Calculated properties

crystal; space group; case; method; result; expt.
(211) Mo4NbSi3 surface; I4/mcm, No. 140; -; DFT-r2SCAN; surface energy γ 2.38 J/m2; -
SrGeO2; Pmmn, No. 59; -; r2SCAN+rVV10; "depth of the hole polaron level 0.91 eV; STH binding energy 0.336 eV"; -
Al31BN32; P-43m; -; DFT-r2SCAN; "mass density 3.27 g/cm^3; energy relative to competing phases 56 meV atom⁻¹; atomisation energy per atom 5.80 eV atom⁻¹"; -
TaGa11La6O28; C2, No. 5; -; r2SCAN+rVV10; "mass density 6.19 g/cm^3; energy relative to competing phases 19 meV atom⁻¹; atomisation energy per atom 5.99 eV atom⁻¹"; La3Ta0.5Ga5.5O14 (alloy, langasite type, P321): density = 6.12 g/cm³ (single crystal, 298 K)
MgIn2Te4 (magnesium indium telluride); R-3m, No. 166; -; r2SCAN+rVV10; "mass density 5.34 g/cm^3; atomisation energy per atom 3.04 eV atom⁻¹"; MgIn2Te4 (β-Cu2HgI4 type, I-42m): density = 5.39 g/cm³
Ti8SiO3(CO3)15; P1; -; r2SCANh; volume per atom 11.8 Å³ per atom; -
Mo2Sr5N7; P-1, No. 2; -; derived from HSE06, and from the study of doping limits (r2SCAN, against HSE06's band edges); separation of the n-type and p-type Fermi-level pinning energies 2.51 eV; -
ZnMg2O3; Immm, No. 71; -; DD-RSH-CAM with spin-orbit coupling; offset of the lowest direct gap above the band gap calculated with DD-RSH-CAM 0.41 eV; -
(010) NiMo3B3 surface; Cmcm, No. 63; no spin; DFT-r2SCAN; surface energy γ 3.36 J/m2; -
BaCaGe; Pnma; -; DFT-r2SCAN; "mass density 4.15 g/cm^3; energy relative to competing phases -37 meV atom⁻¹; atomisation energy per atom 3.38 eV atom⁻¹"; -
As2Te2Se; R-3m; -; r2SCAN+D4; "mass density 5.99 g/cm^3; energy relative to competing phases 5 meV atom⁻¹"; -
Li12Na3KSi4O16; I4/m, No. 87; -; DFT-r2SCAN; theoretical bandgap energy 5.59 eV; -